Calculated properties

crystal & case & theory & remark & net Ru deposition per ALD cycle at 100 °C [atoms/nm²] & net Ru deposition per ALD cycle at 200 °C [atoms/nm²] & net Ru deposition per ALD cycle at 300 °C [atoms/nm²] & net Ru deposition per ALD cycle at 400 °C [atoms/nm²] \\
\hline
thermally activated ALD of Ru on ruthenium (0001) with a Ru(CH₂CHCH₂)₂(η⁴-1,5-cod) half-cycle followed by the CH₃CH₂OH half-cycle & doses: 10 Pa for 2 s then 100 Pa for 10 s, with 5 s purges, cod: 1,5-cyclooctadiene & a mean-field microkinetic model on RPBE//rev-vdW-DF2 (worse than guessing on published processes) & this model missed its lab check; the model has no sink for the precursor's carbon, so any that stays limits growth; no growth of Ru; that may be false, as this functional puts deposition too far uphill & 0.00 & 0.00 & 0.00 & 0.00 \\